First-principles data

Crystal; Case; Method; Remark; Quadrupole coupling eQVzz/h of ⁹¹Zr [MHz]; Net spin on the atom (in its Voronoi cell) [electrons]
baddeleyite (ZrO₂); As-on-O substitution, charge +2, spin 1/2, on the O site with 3 Zr at a mean 2.09 Å, about C1 symmetry, nucleus: Zr with 6 O at 2.03 to 2.34 Å and 1 As at 2.86 Å, 2.86 Å from the atom with the most spin; r2SCAN on HSE06 geometries; this charge is never the stable one; -42.6; 0.099